Q: What does r²SCAN+U give for triclinic Fe2Li4SiO7 [P-1]?
A: The electron density-of-states effective mass is 9.7 m_e, the Nc at 300 K is 7.5e+20 cm^-3, the gap to the next-higher conduction band in the same spin channel is 0.08 eV, the hole effective mass is 2.4 m_e, the density of states effective mass of holes is 3.4 m_e and the effective valence band density of states (300 K) is 1.6e+20 cm^-3.

Q: What does r²SCAN+U+rVV10 give for monoclinic MoRb2I2Br4 [C2/m]?
A: The electron density-of-states effective mass is 2.5 m_e, the Nc at 300 K is 9.8e+19 cm^-3, the gap to the next-higher conduction band in the same spin channel is 1.29 eV, the hole effective mass is 1.6 m_e, the density of states effective mass of holes is 3.6 m_e and the effective valence band density of states (300 K) is 1.7e+20 cm^-3.